Q: What does r²SCAN give for orthorhombic ZrTi in Pmma, orthorhombic?
A: The Re εr at 633 nm wavelength is -0.12 and the imaginary permittivity ε″ at 633 nm is 29.